Computed values

NaAgGaBO₄ (I4̄, #82); r2SCAN; calculated energy gap: 1.85 eV
LiAuC₂ (P6̄m2, #187); HSE06; calculated energy gap: 2.30 eV
NaAg₂Cl₃(110) surface (I4/mmm, #139), 11.0 Å film; HSE06; calculated energy gap: 3.21 eV
NbAu₄ (I4/m, #87); vdW-DF-C09; calculated energy gap: 0.00 eV
SrMgAg₅(100) surface (I4̄m2, #119), 10.8 Å film; HISS; calculated energy gap: 0.00 eV
Ga₃PAs₂ (Cmc2₁, #36); HSE06; calculated energy gap: 1.54 eV
CaSn₂Se₃(010) surface (C2/m, #12), 12.7 Å film; HISS; calculated energy gap: 1.02 eV
MgTiAu4 (P4/mmm), (110) surface, 9.6 Å film; HSE12s; calculated energy gap: 0.00 eV
RhPt2Cu8 (C2/m), (100) surface, 12.7 Å film; r2SCAN; calculated energy gap: 0.00 eV
Au₂Cu(001) surface (I4/mmm, #139), 17.2 Å film; HSE06; calculated energy gap: 0.00 eV
LaTaGe(100) surface (P4/nmm, #129), 10.1 Å film; r2SCAN; calculated energy gap: 0.00 eV
Ag₂Cr₂TiSe₆ (P3̄1m, #162); HSEsol; calculated energy gap: 0.76 eV